Simulation summary

HSE06 predicts that HfNbS4 [P-3m1] (+1.6% uniaxial strain along [1-100]) has a density of states within about 0.4 eV of the Fermi level of 0.291 states/eV per atom.